Computed values

compound  system  method  remark  surface-normal component of the infrared intensity per cell [km/mol]
α-cristobalite SiO2(101) with 4.9 single silanols per nm²  band of the rock of CH3 bonded to O (6 modes per cell) at the reacting site after the step Hf-O-H* + Ti(OMe)4 → Hf-O-Ti(OMe)3* + MeOH (earlier: HfCl4 binds at O-H and loses Cl as HCl, then H2O replaces the grafted group's Cl with OH, releasing HCl (three times)), 1.6 nm² cell  rev-vdW-DF2  not checked against measurements; the product may have lower forms  62